## S at the O site near the interface of a-HfO2 on ML MoS2, distance to interface 2 = 1.4 Å, in a-HfO2, Hf coordination number 3
r²SCAN+rVV10 results
remark: one site in one model; a metastable level in HSE06; the glass itself may hold the carrier; includes a wider rearrangement of the stack; not converged with the cell's size; an unsure charge correction; the same calculation in HSE06 missed its lab check
transition level above valence band of monolayer MoS2 (+6/+5): 0.13 eV

## dangling O bond (O bonded to only one Si) near the amorphous SiO2/single-layer MoS2 interface, within non-crystalline SiO2, 0.7 Å from interface no. 2
r²SCAN+rVV10 results
remark: one site in one model; a metastable level in HSE06; includes a wider rearrangement of the stack; the defect moves or rebonds away from this site; the same calculation in HSE06 missed its lab check
transition level above valence band of monolayer MoS2 (+1/0): 0.75 eV
transition level above valence band of monolayer MoS2 (0/-1): 0.36 eV